With r2SCAN on HSE06 geometries, we obtain for Ga on Zr's site next to Ge on Zr's site in monoclinic ZrO2 (P21/c) (charge 0, spin 1/2, about C1 symmetry, nucleus: Zr with 7 O at 2.09 to 2.25 Å, 3.36 Å from the atom with the most spin) (remark: a lower, rearranged state exists; the isotropic part lacks core polarization; in a test radical the isotropic part was over 25% off the all-electron value) a ⁹¹Zr anisotropic hyperfine coupling constant b (A∥ = a + 2b) of 0.27 MHz.